DFT results

sphalerite-type CdTe, Vac_Cd-F_Te complex, charge state +1
functional: DFT (r2SCAN)
remark: such values missed their lab check, which had only other elements
initial-state Te 3d core-level shift (CLS) in binding energy vs. pristine bulk, mean over 2 atoms 5.2 Å from the defect centre: 0.18 eV
initial-state Cd 3d core-level shift (CLS) in binding energy vs. pristine bulk, mean over 2 atoms 5.4 Å from the defect centre: 0.59 eV
initial-state Te 3d core-level binding energy shift relative to the pristine crystal for an atom 5.4 Å from the defect center: 0.35 eV
initial-state Cd 3d core-level binding energy shift relative to the pristine crystal for an atom 6.2 Å from the defect center: -0.05 eV
initial-state Cd 3d core-level shift (CLS) in binding energy vs. pristine bulk, mean over 2 atoms 6.5 Å from the defect centre: 0.17 eV